Simulation summary

formula & space group & system & measured & functional & remark & result \\
\hline
Na3TeF & Pm-3m & - & - & hybrid DFT (HSE06) & - & computed VBM–CBM gap 3.1 eV \\
AsGeSc$_2$ & Cmcm & - & - & r2SCAN+rVV10 & - & total magnetic moment per atom 0.0 μ_B/atom \\
SnS & Pnma & temperature: 300, carriers: holes, doping: 19 & band gap = 1.09 eV (orthorhombic, 300 K, direct) & r2SCAN's bands with HSE06+D3's correction to the gap (with spin-orbit coupling) & - & computed electronic band gap E$_g$ with SOC included 0.90 eV \\
SbSn$_4$Te$_3$ & R-3m & - & - & optB86b-vdW & - & V/N 31 Å3/atom \\
GaLaTe$_2$ & P2$_1$/m & (001) face & - & DFT (r2SCAN) & - & γ$_{surf}$ 0.4 J/m2 \\
Ba$_2$O$_6$SrU & P2$_1$/c & (010) face & - & DFT (r2SCAN) & perhaps lowered by a distortion & γ$_{surf}$ 0.9 J/m2 \\
Ag$_4$AlCa & Cmmm & - & - & DFT (r2SCAN) & - & mass per unit volume 6.88 g cm⁻³; formation energy with respect to competing phases -2 meV atom⁻¹; cohesive energy 3.08 eV per atom; electronic density of states at the Fermi level N(E$_F$) 0.42 per eV per atom \\
Cu$_2$MgS$_2$Se$_2$Si & Pmn2$_1$ & temperature: 300 & - & DFT (r2SCAN) & - & lattice contribution to the c-axis thermal conductivity at 300 K from Boltzmann transport theory at the r2SCAN level 3.98 W/m·K \\
V$_2$P (divanadium phosphide) & Pnma & - & - & DFT (r2SCAN) & - & electrical resistivity due to phonon scattering at 300 K in the direction of highest conductivity (r²SCAN plus any spin-orbit coupling correction) 39.63 μΩ-cm \\
HoRh3Ge7 & R-3c & (01-18) surface & - & r2SCAN+rVV10 & - & γ$_{surf}$ 1.5 J/m2 \\
Ba5La3Te8 & R-3m & - & - & r2SCAN+rVV10 & - & computed VBM–CBM gap 0.0 eV \\
AsSSe & P2$_1$/c & - & - & r2SCAN+D4, harmonic & - & frequency of the lowest-lying optic mode at the Brillouin-zone centre (r²SCAN, imaginary taken as negative) 19 cm^-1; r2SCAN maximum zone-center phonon frequency without the nonanalytic correction 374 cm^-1; lowest r2SCAN vibrational frequency among modes that double the unit cell (negative for an imaginary mode) 13 cm^-1; largest imaginary phonon frequency (r2SCAN, given as negative, 0 if none) 0 cm^-1; maximum phonon frequency (r2SCAN) 384 cm^-1; mean vibrational frequency from the r²SCAN functional 173 cm^-1 \\
ordered YTe$_{0.2}$Se$_{0.8}$ & C2/m & - & - & r2SCAN+rVV10 & - & mass per unit volume 5.98 g cm⁻³; formation energy with respect to competing phases 33 meV atom⁻¹; cohesive energy 5.43 eV per atom; electronic density of states at the Fermi level N(E$_F$) 0.48 per eV per atom \\
defect chalcopyrite ZnGa2Te4 & I-4 & - & band gap = 1.35 eV (defect chalcopyrite, 298 K) & r2SCAN+rVV10 & - & computed VBM–CBM gap 1.4 eV \\
NiSc$_3$Si$_3$ & C2/m & - & - & isotropic Eliashberg theory in r2SCAN & - & isotropic Eliashberg T$_c$ (r2SCAN, SOC-corrected where applicable) 0.0 K \\
Cu$_2$SiTe$_3$ & Cc & - & Cu2SiTe3 (phase not stated): density = 5.69 g/cm³ (X-ray density from lattice parameters) & HSEsol & - & computed direct gap E$_g$^dir 1.10 eV; computed electronic band gap E$_g$ with SOC included 0.77 eV; mass per unit volume 5.87 g cm⁻³; formation energy with respect to competing phases -5 meV atom⁻¹ \\
SrIn2As2 & R-3m & - & - & DFT (r2SCAN) & - & mass per unit volume 5.43 g cm⁻³; formation energy with respect to competing phases -60 meV atom⁻¹; cohesive energy 3.27 eV per atom; electronic density of states at the Fermi level N(E$_F$) 0.00 per eV per atom \\
CsLaO$_2$ & P6$_3$/mmc & - & - & r2SCANh & - & ε$_{inf}$ 3.67; min. optical phonon freq. (Γ point) 34 cm^-1; top of the phonon spectrum at Γ with the LO–TO correction applied 459 cm^-1 \\
S$_3$Sr$_2$Zn & Pnma & - & - & DFT-PBEsol & - & mass per unit volume 4.09 g cm⁻³; formation energy with respect to competing phases 23 meV atom⁻¹ \\
CaHg$_2$Se$_3$ & Imm2 & - & - & r2SCAN+rVV10 & - & V/N 31 Å3/atom \\
Ba$_3$I$_2$O$_5$Sc$_2$ & I4/mmm & - & - & HSE06+D3 & - & V/N 20 Å3/atom \\
Al$_2$O$_2$Tm$_5$ & Imma & - & - & DFT (r2SCAN) & - & shear modulus of elasticity 39 GPa; Young's modulus 101 GPa \\
BNbW & Cmcm & - & - & DFT (r2SCAN) & - & total magnetic moment per atom 0.0 μ_B/atom \\
Bi$_2$O$_{11}$Te$_4$ & P2$_1$/c & - & - & r2SCANh & - & computed VBM–CBM gap 4.0 eV \\